Calculated properties

Cr2WMo2O12 [Pbcn] / HSE06 hybrid DFT / calculated smallest direct gap: 4.33 eV
TiOsCl6 [Fdd2] / r²SCAN+U / calculated smallest direct gap: 1.23 eV
NdZnPO [P4/nmm] / HSE06 hybrid DFT (remark: 4f levels left out) / calculated smallest direct gap: 1.71 eV / calculated band gap with SOC: 1.68 eV
Li2NdAlO4 [I-42m] / HSE06 hybrid DFT (remark: 4f levels left out) / calculated smallest direct gap: 6.61 eV
diiron trioxide (Fe2O3) [Imm2] / HSE06 hybrid DFT / calculated smallest direct gap: 4.18 eV / ρ: 3.29 g/cm³ / decomposition energy (negative if stable): 81 meV atom⁻¹; vs measured: Fe2O3 (corundum, R-3c): smallest direct gap = 2.58 eV (photoelectrochemical spectral response); Fe2O3 (hematite, R-3c): density = 5.27 g/cm³ (298 K)
TlAlO2 [Pna21] / HSE06 hybrid DFT / calculated smallest direct gap: 3.65 eV / calculated band gap with SOC: 3.42 eV
Cu2SiTe2Se [Cmc21] / HSE06 hybrid DFT / calculated smallest direct gap: 1.21 eV / calculated band gap with SOC: 0.94 eV
Si39C41 [I-4m2] / HSE06 hybrid DFT / calculated smallest direct gap: 1.17 eV
Li2Ni2Mo3O12 [P-1] / r²SCAN+U / calculated smallest direct gap: 3.44 eV
Na2Zn2Al7P9 [R3m] / HSE06 hybrid DFT / calculated smallest direct gap: 2.56 eV
SrLaZnTaO6 [Pc] / HSE06 hybrid DFT / calculated smallest direct gap: 5.67 eV / calculated band gap with SOC: 5.61 eV / ρ: 7.35 g/cm³ / decomposition energy (negative if stable): 10 meV atom⁻¹
Cd2Al6Te11 [C2] / HSE06 hybrid DFT / calculated smallest direct gap: 2.42 eV / calculated band gap with SOC: 2.20 eV
SrCd2As2 [P-3m1] / HSE06 hybrid DFT / calculated smallest direct gap: 0.93 eV / calculated band gap with SOC: 0.82 eV
stillwellite-type barium borophosphate / HSE06 hybrid DFT / calculated smallest direct gap: 7.53 eV
Sr3WN4 [Pmn21] / r²SCANh / calculated smallest direct gap: 3.23 eV / calculated band gap with SOC: 3.09 eV / ρ: 5.40 g/cm³ / decomposition energy (negative if stable): 50 meV atom⁻¹
BaSn2O5 [Cmcm] / HSE06 hybrid DFT / calculated smallest direct gap: 3.52 eV / calculated band gap with SOC: 3.09 eV / ρ: 6.47 g/cm³ / decomposition energy (negative if stable): 126 meV atom⁻¹
ordered In0.5Ga2.5O4F [C2/m] / rev-vdW-DF2 / calculated smallest direct gap: 2.08 eV
CsTaW8Se6S12 [P63/mmc] / HSE06 hybrid DFT / calculated smallest direct gap: 2.11 eV
Cd2ScTaO6 [P-31c] / HSEsol / calculated smallest direct gap: 4.47 eV / ρ: 7.36 g/cm³ / decomposition energy (negative if stable): 50 meV atom⁻¹
ordered Hf0.5Ti0.5Se1.5S0.5 [Pm] / HSE06 hybrid DFT / calculated smallest direct gap: 0.73 eV / calculated band gap with SOC: 0.45 eV / ρ: 5.31 g/cm³ / decomposition energy (negative if stable): 26 meV atom⁻¹
HgZnGa3As3Se2 [P1] / r2SCAN meta-GGA / calculated smallest direct gap: 0.79 eV
MgWN2 [P63/mmc] / HSE06 hybrid DFT / calculated smallest direct gap: 2.45 eV / calculated band gap with SOC: 1.54 eV / ρ: 10.23 g/cm³ / decomposition energy (negative if stable): -226 meV atom⁻¹
TaS2I2 [C2/m] / HSE06 hybrid DFT / calculated smallest direct gap: 2.39 eV
Lu3Al5O12 garnet / HSE06 hybrid DFT / calculated smallest direct gap: 6.65 eV / calculated band gap with SOC: 6.62 eV / ρ: 6.70 g/cm³ / decomposition energy (negative if stable): -27 meV atom⁻¹; vs measured: optical gap = 7.5 eV (garnet, Ce3+-activated phosphor host), band gap = 7.0 eV (garnet), density = 6.7 g/cm³ (garnet)
KThPa2O3N3 [C2/m] / HSE06 hybrid DFT / calculated smallest direct gap: 2.95 eV
Bi2Be3S6 [I-43m] / HSE06 hybrid DFT / calculated smallest direct gap: 3.42 eV / calculated band gap with SOC: 2.81 eV
cesium metatantalate (CsTaO3) [C2/m] / HSE06 hybrid DFT / calculated smallest direct gap: 5.19 eV
HfNiGe [F-43m] / HSE06 hybrid DFT / calculated smallest direct gap: 1.70 eV / calculated band gap with SOC: 0.66 eV
Mg3Ga2Se6 [C2] / HSE06 hybrid DFT / calculated smallest direct gap: 2.84 eV / calculated band gap with SOC: 2.74 eV
grandidierite MgAl3SiO6(BO3) / HSE06 hybrid DFT / calculated smallest direct gap: 6.75 eV
Na2SnSe2S [C2/m] / HSE06 hybrid DFT / calculated smallest direct gap: 1.78 eV / calculated band gap with SOC: 1.71 eV
Cd2AlTaO6 [P21/c] / HSE06 hybrid DFT / calculated smallest direct gap: 4.09 eV